Computed values

[optB88-vdW//r2SCAN+rVV10] amorphous SiO₂ with 4.1 OH/nm², reaction O-[C3H9Si]* + Ru(acac)2(CO)2 → O-Ru(acac)(CO)2* + [C3H9Si]acac (Ru(acac)2(CO)2 = bis(acetylacetonato)dicarbonylruthenium) at a full inhibitor layer of (dimethylamino)trimethylsilane (bound by SiMe3(NMe2) + H* → SiC3H9* + C2H7N; 2.8 per nm²), less one molecule per cell,, supercell area of 1.45 nm² (remark: not checked against measurements; one patch of a glass that a learned potential made; the slab has a lower form): E(adsorbed products) − E(separated reactants) = 1.31 eV, reaction energy to the fully separated products, referenced to the separated reactants = 1.70 eV
[r2SCAN-D4//ωB97X-D3(BJ)] the gas-phase dissociative electron attachment e⁻ + RuCpEt → RuCp⁻ + C2H5 (remark: not checked against measurements; a ground state's spin is unsure): thermodynamic threshold (T = 0 K) = 2.38 eV
[r²SCAN] interstitial Cl in a non-crystalline In-Ga-Zn mixed oxide (In:Ga:Zn = 10:1:1 by moles of metal), at a site where it rests at charge -1 as a chloride ion, with Cl bonded to In at 2.59 Å, In at 2.82 Å, In at 2.86 Å, In at 2.91 Å, Fermi level at the conduction band minimum, against ½Cl2 (remark: a learned potential made the glass; not checked against measurements; one site in one model): defect formation energy, q = -1 = 0.28 eV
[r²SCAN] cubic Ag in Fm3̄m, free-standing (111) slab, 4.98 nm thick,, thickness 21 ML, temperature 300 K, current direction [101̄] (remark: not checked against measurements): ballistic conductance per unit width = 57.4 G₀/nm, ballistic conductance normalised to cross-sectional area = 0.893 ×10¹⁵ S/m², conductance per unit cross section relative to bulk in the ballistic limit = 0.984, σ/σ_bulk (same constant τ) = 0.945
[rev-vdW-DF2] the reaction CH2C(O)CHCC(C)CC* + O* → CHC(O)CHCC(C)CC* + OH* on Ru(10-11) (remark: not checked against measurements): ΔE_r (each adsorbed species calculated separately) = 0.49 eV
[rev-vdW-DF2//r2SCAN+rVV10] bare monoclinic ZrO2(-111), etch step *ZrF + HF(g) → *ZrF-F + H (on 1 O) (HF splitting its H-F bond; once the site has reacted with 1 HF), 1.33 nm² cell (remark: not checked against measurements; a higher saddle may lie on the way; the saddle covers only a later part of the step; the saddle covers only part of the step): E_a,rev = 0.05 eV
[B2GP-PLYP-D3(BJ)//ωB97X-D3(BJ)] the gas-phase dissociation GaClI2 → GaClI + I (remark: not checked against measurements): energy required to break the bond at T = 0 K = 2.87 eV
[a collision-limit estimate on CCSD(T)//PBE0-D3(BJ) with Lindemann falloff] the gas-phase reaction CH3I → CH3 + I (remark: not checked against measurements): log10 of the upper-bound first-order rate constant (s⁻¹) at 300 °C under 100 Pa of N₂ = -9.1
[ωB97X-D3(BJ)] product complex for the gas-phase ligand-exchange reaction IrCl(CO)₃ + BH₃ → IrH(CO)₃ + BH₂Cl, spin singlet: r(Ir–Cl) of the scissile bond = 3.56 Å, MBO of the Ir–Cl bond that breaks in the reaction = 0.00, r(B–H) of the scissile bond = 1.34 Å, MBO of the B–H bond that breaks in the reaction = 0.55, iridium–hydrogen distance for the bond that the reaction forms = 1.82 Å, Mayer bond index of the Ir-H bond that the reaction creates = 0.38
[harmonic transition-state theory on RPBE//rev-vdW-DF2] bond-breaking step MoOCl₄* → MoOCl₃* + chlorine adatom on molybdenum (110) with a preadsorbed CH₃ density of 7.1 nm⁻², A = 1.12 nm² (remark: the layer rearranges into a higher form than its reference, and a lower one may exist; the barrier may be too high, as the path starts above the reactants' lowest state; may be too fast, as any rise to the separated fragments isn't counted): log10 of the forward rate constant in s⁻¹ at 200 °C = 2.9, log10 of the forward rate constant in s⁻¹ at 300 °C = 4.6, log10 of the forward rate constant in s⁻¹ at 400 °C = 5.9
[optB88-vdW//r2SCAN+rVV10] Cu(111) (clean surface), tricarbonyl(trimethylenemethane)ruthenium adsorbed on a full inhibitor layer of pivalic acid (bound by tBuCOOH → C5H9O2* + ½ H2; 3.4 per nm²), less one molecule per cell,, supercell area of 1.48 nm² (remark: not checked against measurements; the inhibitors move aside, over an unknown barrier): molecular ΔE_ads (negative for binding) = -0.47 eV
[HSE06 on r2SCAN+rVV10 geometries] a free-standing (210) film of 11 cation layers cut from rock salt (Fm-3m) MgO, bare (remark: this method missed its lab check; the k-mesh can miss a band edge): ionization energy (IE) from the bulk VBM to the mean vacuum level of the two faces = 6.26 eV
[HSE06 on r2SCAN geometries] a-InZnO (In:Zn = 1:3), O atom (neighbours In at 2.11 Å (which has 5 O), In at 2.16 Å (6 O), In at 2.23 Å (6 O), Zn at 2.26 Å (4 O), Zn at 2.34 Å (5 O); 2.33 Å from the defect) at interstitial H (charge -1; as H on metal; nearest metals Zn at 1.7 Å, Zn at 1.7 Å, In at 2.6 Å, Zn at 2.8 Å and Zn at 3.0 Å) (remark: such values missed their lab check; a learned potential made the glass; usually not the lowest form at this charge; includes a lasting rearrangement of the glass): C_Q (e²qQ/h) of ¹⁷O = -1.77 MHz, electric field gradient asymmetry parameter = 0.54
[HSE06+rVV10 on r2SCAN+rVV10 geometries] V adatom on free-standing graphene with a hexavacancy (one six-membered ring missing) whose 6 rim atoms are replaced by O (remark: the same calculation in r2SCAN+rVV10 missed its lab check): binding energy at the most stable site, relative to the free atom (positive = bound) = 2.33 eV, most favourable site energy, adatom on the perfect sheet taken as zero = -1.57 eV
[transition-state theory with Eckart tunneling on PBE0-D3(BJ)//ωB97X-D3(BJ)] the gas-phase ligand exchange WF6 + Si2H6 → WHF5 + SiH3SiH2F (remark: not checked against measurements): common logarithm of the high-pressure limiting rate coefficient in cm³ molecule⁻¹ s⁻¹ at 100 °C = -29.5, common logarithm of the high-pressure limiting rate coefficient in cm³ molecule⁻¹ s⁻¹ at 200 °C = -26.2, common logarithm of the high-pressure limiting rate coefficient in cm³ molecule⁻¹ s⁻¹ at 300 °C = -24.0, common logarithm of the high-pressure limiting rate coefficient in cm³ molecule⁻¹ s⁻¹ at 400 °C = -22.5
[r2SCAN+rVV10] rutile (001) TiO₂/ZrO₂ SL, 2 cation layers alternating with 1, no applied stress, C2/c space group (remark: not checked against measurements; the rutile cell can't hold a distortion that may lower it; its symmetry isn't settled): mean titanium–ligand distance = 1.962 Å, minimum bond length around Ti = 1.919 Å, effective number of neighbours coordinating titanium = 5.9, largest Ti displacement magnitude u_max from ideal positions = 0.07 Å, mean zirconium–ligand distance = 2.086 Å, minimum bond length around Zr = 2.074 Å
[r2SCAN ΔSCF] GaP, phosphorus vacancy (V_P), charge -1, atom: Ga with 4 P at 2.34 to 2.38 Å, 4.6 Å from the defect (remark: such values missed their lab check, which had only other elements): ΔE_B(Ga 2p) relative to the perfect crystal = -0.35 eV, initial-state component of the gallium 2p XPS chemical shift, referenced to the defect-free host = -0.33 eV, final-state term of the Ga 2p CLS (referenced to the defect-free bulk) = -0.02 eV
[r²SCAN] amorphous InGaZnO₄ with a low mass density of 5.53 g cm⁻³, O atom (bonded to 3 Ga; 2.58 Å from the defect) at an O vacancy (charge +2; the missing O was bonded to 1 Ga and 3 Zn; nearest metals Ga at 2.3 Å, Zn at 2.6 Å, Zn at 3.1 Å, Zn at 3.5 Å and Ga at 3.6 Å) (remark: not checked against measurements; a learned potential made the glass; without the cell's charged background, about 0.2 eV higher per unit of positive charge; with the core hole its sign may differ): initial-state O 1s core-level shift (CLS) from the mean O binding energy in the defect-free film = 0.78 eV, initial-state ΔBE(O 1s) vs. the same atom without the defect = 0.89 eV
[DFT-LDA] anatase-type TiO₂–SiO₂ superlattice with (100) stacking, 1 and 1 cation planes in turn, stress-free, space group P21/m, the ideal anatase cell's axes (remark: not checked against measurements): a = 3.567 Å, b-axis lattice constant = 3.507 Å, cell length c = 9.280 Å, V_f.u. = 28.94 Å³, maximum deviation of the cell angles from 90° = 4.3 deg
[ωB97M-V//PBE0-D3(BJ)] gas-phase reaction YF → Y + F (remark: not checked against measurements): bond strength as the dissociation enthalpy at T = 298 K = 668.2 kJ mol⁻¹, ΔG_rxn at 298 K and 1 bar = 637 kJ mol⁻¹, ΔG_rxn at 500 K and 1 bar = 615 kJ mol⁻¹, ΔG_rxn at 700 K and 1 bar = 592 kJ mol⁻¹
[LDA on r2SCAN+rVV10 geometries] shorted ZrO₂-based FeCAP (Pca21 phase, (001) orientation) with NiSi₂(001) electrodes terminated by nickel, 8 cation layers thick, fluorite-type NiSi₂ strained to match the film, abrupt interfaces, single domain, polarization relative to cubic fluorite (remark: the same calculation in r2SCAN+rVV10 missed its lab check; the electrode is strained by up to 5.8%; includes any change in the interface's bonding): electron barrier with polarization pointing away from the electrode minus that with it pointing toward the electrode = -0.15 eV
[r2SCAN molecular dynamics] H-terminated Si(100)-(2×1) (one H per dimer atom) after addition of 5.1 HCl per nm², recoil ejection of SiCl3 from the surface, SiCl₃ recoiling as a unit along the outward normal, bound to the surface by 1 Si–Si bond, its Si initially 1.07 Å below the uppermost atom, 1.18 nm² supercell at 0 K (remark: not checked against measurements): estimated residual outward kinetic energy of SiCl₃ after escape, for a recoil energy of 4.402 eV = 0.04 eV
[ωB97M-V//r2SCAN+rVV10] amorphous Al2O3 with 7.2 OH per nm², reaction EtI → I* + C2H5* (EtI = iodoethane), 1.11 nm² cell (remark: r2SCAN+rVV10 missed its lab check on barriers; one patch of a glass that a learned potential made; other bonds change too; the slab has a lower form): activation barrier relative to the adsorbed state = 1.54 eV, transition-state energy relative to the separated reactants = 0.83 eV
[r2SCAN+rVV10] adsorbate-free anatase TiO₂(101), top Ti atom (originally bonded to 5 O) carrying 2 HCOO (the surface has 2 H on its O atoms), cell area 1.55 nm² (remark: a state may be metastable): Bader partial charge on the titanium atom = 2.35 e, total ligand charge from Bader analysis = -1.38 e, outward movement of the Ti atom = 0.10 Å, smallest bond length linking the titanium atom to the surface = 1.85 Å, number of surface atoms still bonded to the Ti atom = 4
[HSE06 (partly with r2SCAN force constants) + T-matrix and Boltzmann transport] AlN, manganese substitutional on aluminum (Mn_Al), neutral charge state, spin moment 4 μ_B, defect density 1×10²⁰ cm⁻³ (remark: the same calculation in r2SCAN missed its lab check; leaves out scattering by the defect's spin or reorientation): mode-averaged phonon-defect scattering rate at ν = 2 THz = 1.3 ns⁻¹, mode-averaged phonon-defect scattering rate at ν = 3 THz = 9.1 ns⁻¹, mode-averaged phonon-defect scattering rate at ν = 4 THz = 53 ns⁻¹, mode-averaged phonon-defect scattering rate at ν = 6 THz = 220 ns⁻¹, mode-averaged phonon-defect scattering rate at ν = 8 THz = 93 ns⁻¹, mode-averaged phonon-defect scattering rate at ν = 12 THz = 75 ns⁻¹
[r2SCAN+rVV10] initially clean beta-Si₃N₄(101̄0) with 3 O substituted for 2 N at each of 3.0 × 10¹⁴ sites/cm², cell area 1.32 nm² (remark: a rebuilt layer, which a real surface needn't reach; this coverage is unstable against its neighbours, or a lower structure was missed): average Bader charge on added O atoms coordinated to 2 Si = -1.66 e, d(O-Si), mean for added O bonded to 2 Si = 1.668 Å
[RPBE//rev-vdW-DF2] reaction AlCpI* → Al(Cp)* + I* on Al/Sc-terminated Al3Sc(111): E_a from the adsorbed reactant = 0.14 eV
[r2SCAN-D4/SMD//B3LYP-D4] the aqueous cleavage of the Ge-O bond of Ge(OH)2F-OGe(OH)3 (a cluster model of GeO2) by HF, 3 further explicit waters, etchant at 1 mol/L, associative path (remark: this method missed its lab check): ΔG of adduct intermediate IM4 with respect to the separate reactants at 25 °C = 2.0 kJ mol⁻¹, ΔG of the fifth intermediate (adduct) vs. separated reactants at 25 °C = 6.5 kJ mol⁻¹, ΔG(isolated reactants → TS6) at 25 °C with the Ge-O bond breaking in TS6 = 9.3 kJ mol⁻¹, Gibbs energy ΔG of the post-reactive complex relative to the reactants at infinite separation (25 °C) = -8.1 kJ mol⁻¹
[scalar-relativistic r2SCAN] pair of neutral Ga and Cd atoms in vacuum, lowest electronic state found, classical scattering, repulsive part of the potential, Cd projectile on a stationary Ga target, lab-frame energy (remark: not checked against measurements): stopping cross section due to elastic nuclear collisions at 261 eV = 549 eV Å², stopping cross section due to elastic nuclear collisions at 784 eV = 1060 eV Å², stopping cross section due to elastic nuclear collisions at 2612 eV = 1910 eV Å², stopping cross section due to elastic nuclear collisions at 7837 eV = 3040 eV Å²
[RPBE//rev-vdW-DF2] SiH2I2 adsorbed on Si-terminated MnP-type RhSi(011) (axes b < a < c) precovered with 1.9 acac per nm², 1.58 nm² cell, acac: acetylacetonate (remark: the same calculation in rev-vdW-DF2 missed its lab check on clean surfaces; an adsorbed state may be short-lived; it may split as it lands): E_ads (negative if bound) = 0.57 eV
[rev-vdW-DF2] the reaction CH3N(CH)NH* → CH3N(CH)N* + H* on Pt(111) (remark: this method missed its lab check): E_a from the adsorbed reactant = 0.89 eV
[PBEsol on r2SCAN geometries] cubic NiAl in Pm3̄m, manganese on a nickel site at an antiphase domain boundary lying on (110), R = 1/2[11̄1], after in-plane sliding away from the ideal structure (remark: not checked against measurements; this method finds another magnetic state): segregation energy at the site closest to the fault plane (negative = bound) = -0.073 eV